First-principles data

With r²SCAN, we obtain for Ca2Pd (space group I4/mcm, tetragonal) a Re ε_r at 633 nm wavelength of -9.0 and an imaginary permittivity ε″ at 633 nm of 5.3.
With r²SCAN, we obtain for ScMnFeC2 (space group I-4m2, tetragonal) a minimum iron–carbon bond distance d_min of 1.99 Å, a minimum manganese–carbon bond distance d_min of 1.99 Å and a minimum scandium–carbon bond distance d_min of 2.65 Å.
With r²SCAN+U+rVV10 shifted to the HSE06 gap, we obtain for MgV2Br6 (space group C2/m) a long-wavelength refractive index of 1.91, an ion-clamped dielectric constant of 3.66, a refractive index n (λ = 589 nm) of 1.95, a birefringence Δn at long wavelengths of 0.052, a birefringence value (Δn) at λ = 589 nm of 0.059 and a V_d of 34.
With r²SCAN, we obtain for WFeSn (space group F-43m, cubic) an average volume of tungsten atoms by Bader partitioning of 17.8 Å3, an average volume of iron atoms by Bader partitioning of 13.5 Å3 and an average volume of tin atoms by Bader partitioning of 18.6 Å3.